Q: What does r2SCAN+rVV10 give for one adsorbed Ga atom on an Cu(110) substrate?
A: The d(ad–Cu), shortest, most stable site is 2.46 Å, the adsorption height at the most stable site, measured from the clean surface's topmost atom is 1.21 Å, the Bader partial charge at the energetically preferred site is 0.17 e and the adatom spin moment magnitude (Hirshfeld) at the preferred adsorption site is 0.00 μ_B.